Computed values

[r2SCAN's harmonic phonons] HgBeTe₂ (I4̄2d): zero-point shift of the gap at a fixed lattice, with r2SCAN's phonons = -63 meV, shift of the gap at 300 K at a fixed lattice, with r2SCAN's phonons = -163 meV